Simulation summary

Compound; Symmetry; Theory; Result
trigonal Cs2Ag3; No. 164; PBEsol; "crystal density 4.53 g/cm³; E_compound − E_competing phases 40 meV per atom; DOS at the Fermi level 0.53 per eV per atom"
orthorhombic Cs3TaTe2S2; No. 62; r2SCAN+rVV10; "crystal density 4.58 g/cm³; cohesive energy (E_coh) 4.03 eV/atom"